Simulation summary

- Ca15Eu(O2)16 [Cm]: hybrid DFT (HSE06) calculated band gap 2.28 eV
- Ge3Ir2Te3 [R-3]: hybrid DFT (HSE06) calculated band gap 1.29 eV
- Ca2Y2Te5 [P-3m1]: G0W0 with spin-orbit coupling calculated band gap 2.15 eV
- VSbO5 [Pnna]: DFT (r2SCAN) calculated band gap 2.39 eV